Calculated properties

reaction Ru(CH2CHCHCH2)(PhEt)* → Ru(PhEt)* + CH2CHCHCH2* on Ru(0001) precovered with 5.0 O per nm², 1.59 nm² cell, PhEt: ethylbenzene / optB88-vdW//rev-vdW-DF2 (remark: the same calculation in rev-vdW-DF2 missed its lab check on clean surfaces' barriers; a pose with a barely broken bond is lower; an adsorbed state may be short-lived; the barrier may be far too high, as the path may not begin at the reactant's lowest pose; DFT didn't follow the whole path) / activation barrier relative to the adsorbed reactant 0.96 eV
reaction Pt(CH3)2(cod)* → Pt(CH3)(cod)* + CH3* on Pt(111), cod: 1,5-cyclooctadiene / r²SCAN+rVV10//rev-vdW-DF2 (remark: the same calculation in rev-vdW-DF2 missed its lab check; it probably has a faster way to split) / activation barrier relative to the adsorbed reactant 0.59 eV / apparent activation energy relative to the gas-phase reactant -2.08 eV
Co–I bond cleavage in adsorbed CoI on Co(0001), leaving Co* and I* / rev-vdW-DF2 (remark: this method missed its lab check) / activation barrier relative to the adsorbed reactant 0.07 eV
reaction CoCp(CO)2* → CoCp(CO)* + CO* on Co/Si-terminated CoSi(100) precovered with 14.1 Si per nm², supercell area of 1.56 nm² / r²SCAN+rVV10//rev-vdW-DF2 (remark: the same calculation in rev-vdW-DF2 missed its lab check on clean surfaces' barriers; the surface itself rearranges; only an estimate, as no saddle converged; the slab's lower magnetic state isn't used) / activation barrier relative to the adsorbed reactant 0.19 eV / apparent activation energy relative to the gas-phase reactant -1.19 eV / ΔETS relative to the clean surface (gas-phase reference for both) 0.98 eV
elementary step Zn(C2H5)(dmap)* → Zn(C2H5)* + dmap* over the Ni(111) slab, dmap: 1-dimethylamino-2-propoxide / r²SCAN+rVV10//rev-vdW-DF2 (remark: the same calculation in rev-vdW-DF2 missed its lab check) / activation barrier relative to the adsorbed reactant 0.29 eV / apparent activation energy relative to the gas-phase reactant -2.54 eV
the reaction Si2H6* → SiH3SiH2* + H* on Si/Ti-terminated Ti5Si3(0001) / optB88-vdW//rev-vdW-DF2 (remark: the same calculation in rev-vdW-DF2 missed its lab check; the program warned about an electronic state; the barrier may be too low, as DFT didn't follow the whole path; it probably has a faster way to split) / activation barrier relative to the adsorbed reactant 0.29 eV / apparent activation energy relative to the gas-phase reactant -2.13 eV
reaction Ru(CO)4* → Ru(CO)3* + CO* on Ru/Si-terminated CsCl-type RuSi(110) precovered with 3.1 N(CH3)2 per nm², supercell area of 0.97 nm² / r²SCAN+rVV10//rev-vdW-DF2 (remark: the same calculation in rev-vdW-DF2 missed its lab check on clean surfaces' barriers; the surface itself rearranges) / activation barrier relative to the adsorbed reactant 0.91 eV / apparent activation energy relative to the gas-phase reactant -2.90 eV
reaction Ni(CH3C(CH2)CH3)Cl* → NiCl* + CH3C(CH2)CH3* on Al-terminated Ni2Al3(10-11) / optB88-vdW//rev-vdW-DF2 (remark: the same calculation in rev-vdW-DF2 missed its lab check) / activation barrier relative to the adsorbed reactant 0.62 eV
reaction Ir(hfac)(CO)2* → Ir(hfac)(CO)* + CO* on Ir(111) precovered with 23.0 B per nm², 1.61 nm² cell, hfac: hexafluoroacetylacetonate / optB88-vdW//rev-vdW-DF2 (remark: the same calculation in rev-vdW-DF2 missed its lab check on clean surfaces' barriers; the surface itself rearranges; the layer rearranges into a higher form than its reference, and a lower one may exist; the layer has a lower arrangement that the search missed; the search may have missed a lower arrangement of the layer) / activation barrier relative to the adsorbed reactant 0.79 eV
the reaction Mo(OH)Cl4* → MoCl4* + OH* on Mo/Si-terminated tetragonal MoSi2(110) / r²SCAN+rVV10//rev-vdW-DF2 (remark: the same calculation in rev-vdW-DF2 missed its lab check) / activation barrier relative to the adsorbed reactant 0.84 eV
reaction Mo(CH3C(O)CC(CH3)O)(acac)* → Mo(acac)* + CH3C(O)CC(CH3)O* on Mo(110) precovered with 11.4 O per nm², 1.75 nm² cell, acac: acetylacetonate / r²SCAN+rVV10//rev-vdW-DF2 (remark: the same calculation in rev-vdW-DF2 missed its lab check on clean surfaces' barriers; the layer rearranges into a higher form than its reference, and a lower one may exist; an adsorbed state may be short-lived; the layer has a lower arrangement that the search missed; the barrier may be too low, as DFT didn't follow the whole path) / activation barrier relative to the adsorbed reactant 1.43 eV
CH3C(CH)C(CH2)CH3* → CH3C(CH)C(CH)CH3* + H* on Al/Ru-terminated RuAl(110) / r²SCAN+rVV10//rev-vdW-DF2 (remark: the same calculation in rev-vdW-DF2 missed its lab check; the slab's lower magnetic state isn't used) / activation barrier relative to the adsorbed reactant 0.42 eV
dissociation of adsorbed SiCl4 into adsorbed SiCl3 and Cl on O-covered, Si-terminated tetragonal WSi2(112) (2.4 O nm⁻²), supercell area of 1.24 nm² / r²SCAN+rVV10//rev-vdW-DF2 (remark: the same calculation in rev-vdW-DF2 missed its lab check on clean surfaces' barriers; the layer rearranges into a lower form than its reference; the layer has a lower arrangement that the search missed; counts from the reactant's rearranged layer; the top may be too high, as its layer is in a higher form than the reactant's) / activation barrier relative to the adsorbed reactant 1.02 eV
reaction Ti(CH3CH(CH3)O)4* → Ti(CH3CH(CH3)O)3* + CH3CH(CH3)O* on Si-terminated C54-TiSi2(111) precovered with 2.8 CH3CH(CH3)O per nm², supercell area of 1.82 nm² / rev-vdW-DF2 (remark: this method missed its lab check on clean surfaces' barriers; the surface itself rearranges; the search may have missed a lower arrangement of the layer) / activation barrier relative to the adsorbed reactant 1.39 eV / apparent activation energy relative to the gas-phase reactant 0.41 eV
reaction Al(N(CH3)2)2Br* → Al(N(CH3)2)Br* + N(CH3)2* on Al-terminated D023-ZrAl3(110) / RPBE//rev-vdW-DF2 / activation barrier relative to the adsorbed reactant 0.60 eV / apparent activation energy relative to the gas-phase reactant -0.90 eV
the reaction CoCp(CO)2* → CoCp(CO)* + CO* on Si-terminated CoSi2(111) precovered with 8.1 H per nm², 1.49 nm² cell / r²SCAN+rVV10//rev-vdW-DF2 (remark: the same calculation in rev-vdW-DF2 missed its lab check on clean surfaces' barriers; the layer has a lower arrangement that the search missed) / activation barrier relative to the adsorbed reactant 0.61 eV / apparent activation energy relative to the gas-phase reactant -0.65 eV
SiH2Cl2* → SiH2Cl* + Cl* step on Si-terminated NiSi2(111) at a CH2CHCH2 precoverage of 5.2 nm⁻², supercell area of 1.15 nm² / r²SCAN+rVV10//rev-vdW-DF2 (remark: the same calculation in rev-vdW-DF2 missed its lab check on clean surfaces' barriers; the surface itself rearranges; the layer has a lower arrangement that the search missed; the layer rearranges into a higher form than its reference, and a lower one may exist; the search may have missed a lower arrangement of the layer; the barrier may be too low, as DFT didn't follow the whole path) / activation barrier relative to the adsorbed reactant 1.60 eV / activation barrier for the back reaction starting from separately adsorbed products 2.33 eV
reaction Mo((CH3)3CN)2(HN(CH3)2)(NH)* → Mo((CH3)3CN)2(NH)* + HN(CH3)2* on Mo/N-terminated β-Mo2N(001) / rev-vdW-DF2 (remark: this method missed its lab check) / activation barrier relative to the adsorbed reactant 0.41 eV
reaction Al(N(CH3)2)3* → Al(N(CH3)2)2* + N(CH3)2* on Al/Ni-terminated NiAl(110) precovered with 4.3 N(CH3)2 per nm², supercell area of 1.64 nm² / rev-vdW-DF2 (remark: this method missed its lab check on clean surfaces' barriers; the barrier may be far too high, as the path may not begin at the reactant's lowest pose; the saddle has no imaginary mode on a rigid slab; the layer rearranges into a higher form than its reference, and a lower one may exist; the search may have missed a lower arrangement of the layer) / activation barrier relative to the adsorbed reactant 2.39 eV / apparent activation energy relative to the gas-phase reactant 1.75 eV
reaction Si3H8* → SiH3SiHSiH3* + H* on Si-terminated IrSi(011) (axes b < a < c) precovered with 4.4 PF3 per nm², supercell area of 1.57 nm² / optB88-vdW//rev-vdW-DF2 (remark: the same calculation in rev-vdW-DF2 missed its lab check on clean surfaces' barriers) / activation barrier relative to the adsorbed reactant 1.31 eV / apparent activation energy relative to the gas-phase reactant 0.74 eV
reaction [CH3][N]1[SiH]2[N]([CH3])[C]12[CH3]* → cyclo[C(CH3)(NCH3)N(CH3)SiH]* on Ni/Si-terminated NiSi(010) (axes b < a < c) / r²SCAN+rVV10//rev-vdW-DF2 (remark: the same calculation in rev-vdW-DF2 missed its lab check; a pose with a barely broken bond is lower; it probably has a faster way to split; further bonds break past the saddle) / activation barrier relative to the adsorbed reactant 0.43 eV
CHNH2(ads) → NH2(ads) + CH(ads) on Mo5Si3(110) with Si termination / RPBE//rev-vdW-DF2 / activation barrier relative to the adsorbed reactant 0.87 eV
AlClI2(ads) → AlI2(ads) + Cl(ads) on Al/Cu-terminated θ-CuAl2(101) / rev-vdW-DF2 (remark: this method missed its lab check) / activation barrier relative to the adsorbed reactant 0.17 eV / apparent activation energy relative to the gas-phase reactant -1.70 eV
the reaction RhCl(CO)2* → Rh(CO)2* + Cl* on Rh(211) precovered with 11.2 H per nm², 1.07 nm² cell / RPBE//rev-vdW-DF2 (remark: the barrier may be too high, as the path starts above the reactants' lowest state) / activation barrier relative to the adsorbed reactant 0.34 eV